Simulation summary

formula	system	theory	remark	result
bare Ir(100) following bromine adsorption, 0.9 × 10¹⁴ cm⁻² Br added	1.18 nm² cell	r2SCAN+rVV10	-	average Bader charge, before surface modification, on surface Ir atoms that receive 1 added Br -0.06 e; post-modification mean Bader charge of surface Ir bound to 1 added Br -0.01 e; average initial length of the Ir–Ir back bonds left unbroken by the modification, for surface Ir atoms that bond to 1 added Br 2.673 Å; mean Ir–Ir back-bond length after modification, intact back bonds of surface Ir bonded to 1 added Br 2.696 Å
Ni–ring bond cleavage on Al-terminated Ni$_2$Al$_3$(10$\bar{1}$1) (Ni(cyclo[CCHCHCHCH])* → Ni* + cyclo[CCHCHCHCH]*)	-	RPBE//rev-vdW-DF2	the saddle is mainly another motion than the bond's breaking	reaction barrier measured from the adsorbed reactant 1.59 eV